With HSE06, we obtain for the strontium–silicon complex (Sr_Hf–Si_Hf) in m-hafnium(IV) oxide (charge -1, spin 1/2, about C1 symmetry, nucleus: O with 1 Si at 1.73 Å, 1 Hf at 2.26 Å and 1 Sr at 2.61 Å, 2.08 Å from the atom with the most spin) (remark: this charge is never the stable one) an isotropic ¹⁷O hyperfine coupling a of -80.6 MHz, an axial ¹⁷O hyperfine coupling b (A∥ = a + 2b) of -75.8 MHz, a quadrupole coupling eQVzz/h of ¹⁷O of 7.58 MHz, a field-gradient asymmetry η of 0.54, a net spin on the atom (in its Voronoi cell) of 0.459 electrons and a net s spin on the atom (in its PAW sphere) of 0.013 electrons.

Calculations on the fluorine–chlorine complex (F_O–Cl_O) in sapphire (aluminum(III) oxide) (charge -1, spin 1/2, about C1 symmetry, nucleus: O with 3 Al at 1.76 to 1.85 Å, 2.6 Å from the atom with the most spin) with HSE06 (remark: this charge is never the stable one) yield an isotropic ¹⁷O hyperfine coupling a of -60.3 MHz, an axial ¹⁷O hyperfine coupling b (A∥ = a + 2b) of -6.53 MHz, a quadrupole coupling eQVzz/h of ¹⁷O of 3.45 MHz, a field-gradient asymmetry η of 0.24, a net spin on the atom (in its Voronoi cell) of 0.048 electrons and a net s spin on the atom (in its PAW sphere) of 0.007 electrons.

With DD-PBE0 on HSE06 geometries, we obtain for F on O's site next to a vacancy of O in cubic Y2O3 (Ia-3) (charge 0, spin 1/2, about C1 symmetry, nucleus: O with 4 Y at 2.21 to 2.29 Å, 4.4 Å from the atom with the most spin) an isotropic ¹⁷O hyperfine coupling a of -10.3 MHz, an axial ¹⁷O hyperfine coupling b (A∥ = a + 2b) of -2.82 MHz and a net spin on the atom (in its Voronoi cell) of 0.053 electrons.

With PBEsol on HSE06 geometries, we obtain for a vanadium-for-titanium substitution in antiferrodistortive strontium titanium trioxide (charge 0, spin 1/2, about C1 symmetry, nucleus: O with 1 V at 1.75 Å, 1 Ti at 2.19 Å and 2 Sr at 2.70 to 2.73 Å, 1.75 Å from the atom with the most spin) (remark: some of the distortion may be the host's own) an isotropic ¹⁷O hyperfine coupling a of 3.27 MHz, an axial ¹⁷O hyperfine coupling b (A∥ = a + 2b) of -1.75 MHz, a quadrupole coupling eQVzz/h of ¹⁷O of -0.25 MHz and a net spin on the atom (in its Voronoi cell) of -0.035 electrons.

With HSE06, we obtain for the yttrium–scandium complex (Y_Hf–Sc_Hf) in ordered Hf0.5Zr0.5O2 (Pc) (polar orthorhombic phase, Hf and Zr in alternate (001) planes, charge -1, spin 1/2, about C1 symmetry, nucleus: O with 1 Sc at 2.05 Å, 1 Zr at 2.14 Å, 1 O at 2.33 Å and 1 Y at 2.43 Å, with the most spin) (remark: this charge is never the stable one) an isotropic ¹⁷O hyperfine coupling a of -50.4 MHz, an axial ¹⁷O hyperfine coupling b (A∥ = a + 2b) of -86.1 MHz, a quadrupole coupling eQVzz/h of ¹⁷O of -9.60 MHz, a field-gradient asymmetry η of 0.28, a net spin on the atom (in its Voronoi cell) of 0.556 electrons and a net s spin on the atom (in its PAW sphere) of 0.010 electrons.

Calculations on C on Si's site next to Hf on Si's site in alpha-quartz SiO2 (P3221) (charge +1, spin 1/2, about C1 symmetry, nucleus: O with 1 C at 1.30 Å and 1 Si at 1.69 Å, 2.74 Å from the atom with the most spin) with HSE06 yield an isotropic ¹⁷O hyperfine coupling a of -9.22 MHz, an axial ¹⁷O hyperfine coupling b (A∥ = a + 2b) of -2.23 MHz, a quadrupole coupling eQVzz/h of ¹⁷O of -8.93 MHz, a field-gradient asymmetry η of 0.83, a net spin on the atom (in its Voronoi cell) of 0.012 electrons and a net s spin on the atom (in its PAW sphere) of 0.001 electrons.

With PBEsol on HSE06 geometries, we obtain for the vacancy–fluorine complex (V_O–F_O) in α-quartz germanium(IV) oxide (charge 0, spin 1/2, about C1 symmetry, nucleus: O with 2 Ge at 1.73 to 1.78 Å, 1.78 Å from the atom with the most spin, the higher in isotropic coupling's size of 2 such) (remark: this charge is never the stable one) an isotropic ¹⁷O hyperfine coupling a of -57.0 MHz, an axial ¹⁷O hyperfine coupling b (A∥ = a + 2b) of -12.4 MHz, a quadrupole coupling eQVzz/h of ¹⁷O of -6.92 MHz and a net spin on the atom (in its Voronoi cell) of 0.080 electrons.

Calculations on Ir on Ti's site in rutile TiO2 (P42/mnm) (charge +2, spin 3/2, about D2h symmetry, nucleus: O with 3 Ti at 1.93 to 2.00 Å, 3.5 Å from the atom with the most spin, mean of 4 alike) with HSE06 yield an isotropic ¹⁷O hyperfine coupling a of -0.27 MHz, an axial ¹⁷O hyperfine coupling b (A∥ = a + 2b) of -0.56 MHz, a net spin on the atom (in its Voronoi cell) of 0.008 electrons and a net p spin on the atom (in its PAW sphere) of 0.007 electrons.

Calculations on a sodium-for-magnesium substitution in magnesium monoxide (charge 0, spin 1/2, about Cs symmetry, nucleus: O with 5 Mg at 2.02 to 2.12 Å and 1 Na at 2.21 Å, 3.09 Å from the atom with the most spin) with DD-PBE0 on HSE06 geometries (remark: HSE06, which gave the structure, may spread the hole too far; its structure isn't quite that of the measured centre) yield an isotropic ¹⁷O hyperfine coupling a of -3.28 MHz, an axial ¹⁷O hyperfine coupling b (A∥ = a + 2b) of -6.48 MHz and a net spin on the atom (in its Voronoi cell) of 0.037 electrons.

Calculations on a ruthenium-for-zirconium substitution in monoclinic zirconium(IV) oxide (P21/c) (charge +1, spin 3/2, about C1 symmetry, nucleus: O with 1 Ru at 1.91 Å and 2 Zr at 2.26 to 2.27 Å, 1.91 Å from the atom with the most spin) with HSE06 yield an isotropic ¹⁷O hyperfine coupling a of -5.69 MHz, an axial ¹⁷O hyperfine coupling b (A∥ = a + 2b) of 6.93 MHz, a quadrupole coupling eQVzz/h of ¹⁷O of -5.20 MHz, a field-gradient asymmetry η of 0.13, a net spin on the atom (in its Voronoi cell) of 0.218 electrons and a net s spin on the atom (in its PAW sphere) of 0.003 electrons.

Calculations on a technetium-for-indium substitution in bixbyite diindium trioxide (charge +2, spin 1, on the In site with 6 O at a mean 2.19 Å, about C2 symmetry, nucleus: O with 1 Tc at 1.90 Å and 3 In at 2.33 to 2.37 Å, 1.9 Å from the atom with the most spin, mean of 2 alike) with r2SCAN on HSE06 geometries (remark: in a test radical the isotropic part was over 25% off the all-electron value) yield an isotropic ¹⁷O hyperfine coupling a of -4.65 MHz and an axial ¹⁷O hyperfine coupling b (A∥ = a + 2b) of -5.79 MHz.

With PBEsol on HSE06 geometries, we obtain for Ta on Sn's site next to Zn on Sn's site in rutile SnO2 (P42/mnm) (charge +1, spin 1, about C1 symmetry, nucleus: O with 2 Sn at 2.19 to 2.21 Å and 1 Zn at 2.22 Å, 2.88 Å from the atom with the most spin) (remark: not a gapped ground state in this method) an isotropic ¹⁷O hyperfine coupling a of -10.5 MHz, an axial ¹⁷O hyperfine coupling b (A∥ = a + 2b) of -36.6 MHz, a quadrupole coupling eQVzz/h of ¹⁷O of -4.39 MHz and a net spin on the atom (in its Voronoi cell) of 0.562 electrons.

With PBEsol on HSE06 geometries, we obtain for Al on Si's site next to La on Hf's site in HfSiO4 (I41/amd) (charge -1, spin 1/2, about C1 symmetry, nucleus: O with 1 Al at 1.69 Å, 1 Hf at 2.02 Å and 1 La at 2.35 Å, 2.47 Å from the atom with the most spin) an isotropic ¹⁷O hyperfine coupling a of -4.41 MHz, an axial ¹⁷O hyperfine coupling b (A∥ = a + 2b) of -24.1 MHz, a quadrupole coupling eQVzz/h of ¹⁷O of 2.84 MHz and a net spin on the atom (in its Voronoi cell) of 0.147 electrons.

With DD-PBE0 on HSE06 geometries, we obtain for the vacancy–sulfur complex (V_Zn–S_O) in zinc monoxide (charge +1, spin 1/2, about C1 symmetry, nucleus: O with 3 Zn at 1.94 to 1.96 Å, 2.44 Å from the atom with the most spin) an isotropic ¹⁷O hyperfine coupling a of -104 MHz, an axial ¹⁷O hyperfine coupling b (A∥ = a + 2b) of -45.1 MHz, a quadrupole coupling eQVzz/h of ¹⁷O of -3.02 MHz and a net spin on the atom (in its Voronoi cell) of 0.280 electrons.